{"compound": "hafnium zirconium niobium nitride (HfZr2Nb2N5)", "space_group": "R3m, no. 160", "system": "(0001) in-plane biaxial strain of +1.6%", "method": "GGA-PBE", "density of states within about 0.2 eV of the Fermi energy [states/eV per atom]": 0.368, "avg. in-plane stress (+ = tension) [GPa]": 6.072}
{"compound": "InGaAs2", "space_group": "R-3m", "method": "GGA-PBE", "density of states within about 0.2 eV of the Fermi energy [states/eV per atom]": 0.540}
{"compound": "nickel indium bismuth antimonide (Ni6In2BiSb)", "space_group": "Pmm2, no. 25", "system": "(100) in-plane biaxial strain of +1%", "method": "rSCAN", "density of states within about 0.2 eV of the Fermi energy [states/eV per atom]": 0.563}
{"compound": "Lu-In compound LuIn3", "space_group": "Pm-3m, no. 221", "system": "with the lattice vectors of LaIn3", "method": "GGA-PBE", "remark": "doubtful", "density of states within about 0.2 eV of the Fermi energy [states/eV per atom]": 0.416, "average Fermi velocity [10⁵ m/s]": 7.977}
{"compound": "manganese iron telluride (MnFeTe2)", "system": "ultrathin sheet", "method": "GGA-PBE", "density of states within about 0.2 eV of the Fermi energy [states/eV per atom]": 0.609, "spin polarisation near the Fermi level [%]": 52.29, "maximum site-projected spin moment [μB]": 2.005}
{"compound": "rhombohedral bismuth", "space_group": "R-3m, no. 166", "method": "r²SCAN", "remark": "doubtful", "density of states within about 0.2 eV of the Fermi energy [states/eV per atom]": 0.063}
{"compound": "Pt3Zn3Ga2", "space_group": "Pmm2", "method": "GGA-PBEsol", "density of states within about 0.2 eV of the Fermi energy [states/eV per atom]": 0.319}
{"compound": "VMoGeSi3", "space_group": "Amm2", "system": "at 3 GPa", "method": "r²SCAN", "density of states within about 0.2 eV of the Fermi energy [states/eV per atom]": 0.340}
{"compound": "Al3Ga2N4As", "space_group": "R3m, no. 160", "method": "GGA-PBE", "density of states within about 0.2 eV of the Fermi energy [states/eV per atom]": 0.144}
{"compound": "Ru-Ni compound RuNi", "space_group": "R-3m, no. 166", "system": "(0001) in-plane biaxial strain of +2%", "method": "r²SCAN", "density of states within about 0.2 eV of the Fermi energy [states/eV per atom]": 1.235, "average Fermi velocity [10⁵ m/s]": 4.013, "E_strained − E_unstrained [meV atom⁻¹]": 16.70, "avg. in-plane stress (+ = tension) [GPa]": 10.73}
{"compound": "zirconium vanadium nitride (ZrVN2)", "space_group": "Pmmn, no. 59", "method": "GGA-PBE", "density of states within about 0.2 eV of the Fermi energy [states/eV per atom]": 0.523}
{"compound": "europium manganese oxide (EuMnO2)", "space_group": "R-3m, no. 166", "system": "+2% biaxial strain parallel to (0001), zero out-of-plane strain", "method": "GGA-PBE", "remark": "not the ground state; doubtful", "density of states within about 0.2 eV of the Fermi energy [states/eV per atom]": 0.983, "spin polarisation near the Fermi level [%]": 62.56}
{"compound": "tantalum niobium selenide (TaNbSe5)", "space_group": "I4mm, no. 107", "system": "pressurized to 8 GPa", "method": "GGA-PBEsol", "density of states within about 0.2 eV of the Fermi energy [states/eV per atom]": 0.761}
{"compound": "NaAg4Bi2", "space_group": "R-3m", "method": "GGA-PBE", "density of states within about 0.2 eV of the Fermi energy [states/eV per atom]": 0.308}
{"compound": "ordered Zr0.25Ti0.75Si", "space_group": "Pm, no. 6", "system": "(001) in-plane biaxial strain of -1%", "method": "r²SCAN", "density of states within about 0.2 eV of the Fermi energy [states/eV per atom]": 0.282, "E_strained − E_unstrained [meV atom⁻¹]": 3.163, "avg. in-plane stress (+ = tension) [GPa]": -3.032}
{"compound": "bcc indium", "method": "GGA-PBEsol", "density of states within about 0.2 eV of the Fermi energy [states/eV per atom]": 0.454, "average Fermi velocity [10⁵ m/s]": 15.37}
{"compound": "Ru-Ir-Co compound Ru3Ir2Co", "space_group": "P-3m1, no. 164", "method": "GGA-PBEsol", "density of states within about 0.2 eV of the Fermi energy [states/eV per atom]": 1.057, "spin polarisation near the Fermi level [%]": -7.00, "maximum site-projected spin moment [μB]": 1.269}
{"compound": "tantalum tungsten nitride (Ta2WN3)", "space_group": "R32, no. 155", "method": "revPBE", "density of states within about 0.2 eV of the Fermi energy [states/eV per atom]": 0.377}
{"compound": "RhCu", "space_group": "Pmma", "method": "GGA-PBEsol", "density of states within about 0.2 eV of the Fermi energy [states/eV per atom]": 1.334, "average Fermi velocity [10⁵ m/s]": 2.505, "spin polarisation near the Fermi level [%]": -8.91, "maximum site-projected spin moment [μB]": 0.608}
{"compound": "tin hydride (SnH)", "space_group": "P4_2/mmc, no. 131", "method": "GGA-PBEsol", "density of states within about 0.2 eV of the Fermi energy [states/eV per atom]": 0.295, "average Fermi velocity [10⁵ m/s]": 12.06}
{"compound": "NbTaCN", "space_group": "Cm, no. 8", "system": "under uniaxial strain of +2.4% in the [100] direction", "method": "r²SCAN", "density of states within about 0.2 eV of the Fermi energy [states/eV per atom]": 0.523, "average Fermi velocity [10⁵ m/s]": 3.387}
{"compound": "NiAgAsCl", "space_group": "R3m, no. 160", "system": "with the lattice vectors of AgNiPCl", "method": "DFT-LDA", "density of states within about 0.2 eV of the Fermi energy [states/eV per atom]": 0.562, "average Fermi velocity [10⁵ m/s]": 3.311}
{"compound": "Pt2NiPdGe2Si2", "space_group": "Pm", "method": "r²SCAN", "density of states within about 0.2 eV of the Fermi energy [states/eV per atom]": 0.275}
{"compound": "CoGe2", "space_group": "P-3m1", "system": "at 4 GPa", "method": "WC", "density of states within about 0.2 eV of the Fermi energy [states/eV per atom]": 0.609, "average Fermi velocity [10⁵ m/s]": 3.989}
{"compound": "sudburyite (PdSb)", "space_group": "P63/mmc", "system": "at 2 GPa", "method": "GGA-PBE", "density of states within about 0.2 eV of the Fermi energy [states/eV per atom]": 0.462, "average Fermi velocity [10⁵ m/s]": 7.914}
{"compound": "CoNiGeSi", "space_group": "P21/m", "system": "on the lattice of PtNiGeSi", "method": "GGA-PBE", "density of states within about 0.2 eV of the Fermi energy [states/eV per atom]": 0.435}
{"compound": "bismuth antimonide", "space_group": "P4/mmm, no. 123", "system": "Pm starting geometry", "method": "PBEsol+D3(BJ)", "density of states within about 0.2 eV of the Fermi energy [states/eV per atom]": 0.575}
{"compound": "high-temperature tetragonal NiLa2O4", "lab value": "NiLa2O4 (phase not stated): ordered moment = 1.68 μB (for Ni, neutron diffraction)", "method": "GGA-PBE", "density of states within about 0.2 eV of the Fermi energy [states/eV per atom]": 0.292, "spin polarisation near the Fermi level [%]": -38.84, "maximum site-projected spin moment [μB]": 0.651}
{"compound": "NbMoCN", "space_group": "P4/mmm, no. 123", "method": "GGA-PBEsol", "density of states within about 0.2 eV of the Fermi energy [states/eV per atom]": 0.632, "average Fermi velocity [10⁵ m/s]": 5.266}
{"compound": "lithium gallate", "space_group": "P4mm, no. 99", "method": "optB86b-vdW+U", "remark": "doubtful", "density of states within about 0.2 eV of the Fermi energy [states/eV per atom]": 0.024}
{"compound": "Pt2NbS2Te4", "space_group": "P3m1, no. 156", "system": "(0001) in-plane biaxial strain of +1%", "method": "PBE+D3(BJ)", "density of states within about 0.2 eV of the Fermi energy [states/eV per atom]": 0.586, "E_strained − E_unstrained [meV atom⁻¹]": 1.609, "avg. in-plane stress (+ = tension) [GPa]": 1.151}
{"compound": "ruthenium niobium oxide (RuNbO4)", "space_group": "I-4m2, no. 119", "method": "GGA-PBEsol", "density of states within about 0.2 eV of the Fermi energy [states/eV per atom]": 0.551}